DFT results

* Rh3In2Sn [P-3m1]: r²SCAN interband ε2 (3 eV) 11, interband ε2 (5 eV) 10